Simulation summary

Q: What does DFT (PBEsol) give for ordered GaP0.5Sb0.5 (P3m1)?
A: The lattice constant a is 4.068 Å and the lattice constant c is 6.737 Å.

Task: estimate the DFT (PBE) result for the (11-20) surface of In2GaPAs2 (P3m1) (6.3 Å film).
Answer: surface energy 0.53 J/m2

Q: What does DFT (LDA) give for a Mo_As center in niobium oxide arsenate (P4/nmm) (1 in 4) (remark: doubtful: the moment doesn't fit the electron count, so bands are partly filled on this k-mesh)?
A: The net spin moment of the cell is 0.708 μB and the largest spin moment on one atom is 0.161 μB.

Task: estimate the optB88-vdW result for ordered Ba0.5Sr0.5ZnOS (Amm2).
Answer: mean electron effective mass 0.24 m_e

Q: What does LAK give for a Sb_Se center (site 1 of 3) in SnSSe (Cm) (1 in 9) (remark: doubtful)?
A: The calculated gap between filled and empty levels is 0.000 eV.

Q: What does DFT (PBE) give for Al2AsBi (R3m)?
A: The calculated band gap is 0.00 eV.

Task: estimate the DFT (PBEsol) result for the (11-20) surface plane of Ga2NAs (P3m1) (5.4 Å film).
Answer: electron affinity 4.54 eV

Task: estimate the DFT (PBE) result for an Au_Ni center in cubic perovskite potassium nickel trifluoride (1 in 6).
Answer: lattice constant a 4.122 Å, mean distance from the doped site to its 6 nearest neighbours 2.293 Å and change in volume per atom 4.885 %

Task: estimate the HSE06@PBE result for the (010) surface plane of AgBi2S3Br (P21/m) (6.0 Å film).
Answer: calculated band gap 1.74 eV

Task: estimate the DFT (PBE) result for a two-dimensional crystal of BiSbI6.
Answer: electron affinity 4.03 eV

Task: estimate the MACE-MPA-0 (machine-learned potential) result for IrPtCo2Ni4Si8 (Cm).
Answer: shear modulus (Hill average) 80.20 GPa, Young's modulus (Hill average) 208.5 GPa, highest zone-centre vibration of the computed cell 395.0 cm⁻¹ and energy of mixing from IrCoNi2Si4 and PtCoNi2Si4 in the Pm structure -0.435 meV/atom

Task: estimate the DFT (PBE) result for Al7P3As4 (C2).
Answer: formation energy -0.55 eV/atom

Q: What does r²SCAN+rVV10 give for LaAsI6 (R3)?
A: The volume is 42.1 Å³/atom.

Task: estimate the DFT (r2SCAN) result for the (11-20) surface plane of NbWMo (P3m1) (4.5 Å film) (remark: doubtful: it includes the strain energy of another functional's geometry).
Answer: surface energy 2.91 J/m2

Task: estimate the DFT (r2SCAN) result for the (001) surface plane of Na2LiNi3O6 (P-1) (18.6 Å film) (remark: doubtful).
Answer: density of states within about 0.2 eV of the Fermi level 0.109 states/eV per atom and spin polarisation near the Fermi level 100 %

Task: estimate the DFT (LDA) result for SnPt2S3Se3 (Cm).
Answer: volume 20.2 Å³/atom